First-principles data

When LaPd$_{9}$Zn$_{3}$ in C2/m, #12 is calculated with DFT (r2SCAN), the per-atom electron population of the occupied Zn(3d) states is 10 and the normalized first moment of the occupied Zn 3d projected density of states about E$_{F}$ is -7.20 eV.

When C$_{16}$H$_{12}$CoN$_{6}$S$_{2}$ in C2/c, #15 is calculated with r²SCAN+rVV10, the per-atom electron population of the occupied H(1s) states is 0.6, the centre of gravity of the occupied H 1s states with respect to the top of the valence band is -6.79 eV, the per-atom electron population of the occupied S(3p) states is 4.3 and the centre of gravity of the occupied S 3p states with respect to the top of the valence band is -2.31 eV.

We ran r²SCAN+rVV10 on C$_{24}$H$_{26}$Cl$_{14}$N$_{4}$Si in C2/m, #12 and found that its per-atom electron population of the occupied C(2p) states is 2.8, its centre of gravity of the occupied C 2p states with respect to the top of the valence band is -5.31 eV, its per-atom electron population of the occupied Cl(3p) states is 5.2 and its centre of gravity of the occupied Cl 3p states with respect to the top of the valence band is -2.61 eV.

We ran r²SCAN+rVV10 on C5H5CuN3O6 in C2/c and found that its per-atom electron population of the occupied Cu(3d) states is 9.2, its centre of gravity of the occupied Cu 3d states with respect to the top of the valence band is -2.11 eV, its per-atom electron population of the occupied C(2p) states is 2.2, its centre of gravity of the occupied C 2p states with respect to the top of the valence band is -5.84 eV, its per-atom electron population of the occupied O(2p) states is 4.7 and its centre of gravity of the occupied O 2p states with respect to the top of the valence band is -3.83 eV.

When Y$_{2}$MnIr$_{3}$Si$_{4}$ in P$\bar{4}$m2, #115 is calculated with DFT (r2SCAN), the per-atom electron population of the occupied Y(4d) states is 2.1, the normalized first moment of the occupied Y 4d projected density of states about E$_{F}$ is -2.84 eV, the per-atom electron population of the occupied Mn(3d) states is 5.7, the normalized first moment of the occupied Mn 3d projected density of states about E$_{F}$ is -2.83 eV, the per-atom electron population of the occupied Ir(5d) states is 8.1 and the normalized first moment of the occupied Ir 5d projected density of states about E$_{F}$ is -3.44 eV.

We ran r²SCAN+rVV10 on La$_{2}$AgSnSe$_{5}$ in Cmc2$_{1}$, #36 and found that its per-atom electron population of the occupied Ag(4d) states is 9.7, its normalized first moment of the occupied Ag 4d projected density of states about E$_{F}$ is -4.19 eV, its per-atom electron population of the occupied La(5d) states is 1.8, its per-atom electron population of the occupied La(4f) states is 0.2, its normalized first moment of the occupied La 4f projected density of states about E$_{F}$ is -2.03 eV and its per-atom electron population of the occupied Sn(5s) states is 1.6.

When Bi$_{2}$RhS$_{4}$ in C2/m, #12 is calculated with DFT (r2SCAN), the per-atom electron population of the occupied Bi(6s) states is 1.9, the normalized first moment of the occupied Bi 6s projected density of states about E$_{F}$ is -11.34 eV, the per-atom electron population of the occupied Bi(6p) states is 2.3, the per-atom electron population of the occupied Rh(4d) states is 8.0, the normalized first moment of the occupied Rh 4d projected density of states about E$_{F}$ is -2.81 eV and the per-atom electron population of the occupied S(3p) states is 4.6.

When Y$_{2}$Ir$_{2}$Cu in C2/c, #15 is calculated with DFT (r2SCAN), the per-atom electron population of the occupied Y(4d) states is 2.0, the normalized first moment of the occupied Y 4d projected density of states about E$_{F}$ is -2.68 eV, the per-atom electron population of the occupied Ir(5d) states is 8.2, the normalized first moment of the occupied Ir 5d projected density of states about E$_{F}$ is -2.61 eV, the per-atom electron population of the occupied Cu(3d) states is 9.7 and the normalized first moment of the occupied Cu 3d projected density of states about E$_{F}$ is -2.83 eV.

When C8H14N4OS in P-1 is calculated with r²SCAN+rVV10, the per-atom electron population of the occupied C(2p) states is 2.8, the centre of gravity of the occupied C 2p states with respect to the top of the valence band is -4.58 eV, the per-atom electron population of the occupied H(1s) states is 0.7, the centre of gravity of the occupied H 1s states with respect to the top of the valence band is -4.87 eV, the per-atom electron population of the occupied O(2p) states is 4.6 and the centre of gravity of the occupied O 2p states with respect to the top of the valence band is -3.31 eV.

When VHSeS in R3m, #160 is calculated with r²SCAN+rVV10, the per-atom electron population of the occupied S(3p) states is 4.4 and the centre of gravity of the occupied S 3p states with respect to the top of the valence band is -3.05 eV.

When Sr$_{2}$CaS$_{3}$ in P$\bar{3}$m1, #164 is calculated with r²SCAN+rVV10, the per-atom electron population of the occupied S(3p) states is 5.5 and the centre of gravity of the occupied S 3p states with respect to the top of the valence band is -1.22 eV.

We ran r²SCAN+U+rVV10 on NaW$_{6}$CCl$_{18}$ in P1, #1 and found that its per-atom electron population of the occupied W(5d) states is 4.5, its per-atom electron population of the occupied C(2p) states is 3.4, its centre of gravity of the occupied C 2p states with respect to the top of the valence band is -4.08 eV, its per-atom electron population of the occupied Cl(3p) states is 5.3 and its centre of gravity of the occupied Cl 3p states with respect to the top of the valence band is -3.10 eV.

When FeCoSi$_{2}$ in P2$_{1}$, #4 is calculated with DFT (r2SCAN), the per-atom electron population of the occupied Fe(3d) states is 7.2, the normalized first moment of the occupied Fe 3d projected density of states about E$_{F}$ is -2.05 eV, the per-atom electron population of the occupied Co(3d) states is 8.0, the normalized first moment of the occupied Co 3d projected density of states about E$_{F}$ is -2.37 eV, the per-atom electron population of the occupied Si(3p) states is 2.8 and the normalized first moment of the occupied Si 3p projected density of states about E$_{F}$ is -5.23 eV.

We ran DFT (r2SCAN) on Ti3Ga5 in Cmcm and found that its per-atom electron population of the occupied Ti(3d) states is 3.0, its normalized first moment of the occupied Ti 3d projected density of states about E$_{F}$ is -1.69 eV, its per-atom electron population of the occupied Ga(4s) states is 1.0, its normalized first moment of the occupied Ga 4s projected density of states about E$_{F}$ is -6.97 eV, its per-atom electron population of the occupied Ga(4p) states is 2.3 and its normalized first moment of the occupied Ga 4p projected density of states about E$_{F}$ is -3.78 eV.

We ran DFT (r2SCAN) on ErPt$_{2}$Sn in P6$_{3}$/mmc, #194 and found that its per-atom electron population of the occupied Er(5d) states is 2.1, its normalized first moment of the occupied Er 5d projected density of states about E$_{F}$ is -2.96 eV, its per-atom electron population of the occupied Pt(5d) states is 9.0, its normalized first moment of the occupied Pt 5d projected density of states about E$_{F}$ is -3.44 eV, its per-atom electron population of the occupied Sn(5s) states is 1.3 and its normalized first moment of the occupied Sn 5s projected density of states about E$_{F}$ is -8.25 eV.

When SrCaY4S8 in R3m is calculated with r²SCAN+rVV10, the per-atom electron population of the occupied Y(4d) states is 1.7, the per-atom electron population of the occupied S(3p) states is 5.0 and the centre of gravity of the occupied S 3p states with respect to the top of the valence band is -1.36 eV.